Simulation summary

Bi2Co2Hf7 [No. 44]
functional: r²SCAN
plasma energy ħω_p: 3.62 eV
Fermi velocity v_F (rms): 3.76 ×10⁵ m/s
ρλ: 14.7 ×10⁻¹⁶ Ω m²
min. plasma freq.: 1.42 eV
largest principal plasma frequency: 5.86 eV
ρλ along the most favorable axis: 5.81 ×10⁻¹⁶ Ω m²